Calculated properties

Tl2SeCl6 (space group #225)
functional: r2SCAN+rVV10
E above hull: 0.0 meV atom⁻¹
cohesive energy Ec: 2.58 eV atom⁻¹
theoretical density: 4.97 g cm⁻³
formation energy with SOC: -0.842 eV atom⁻¹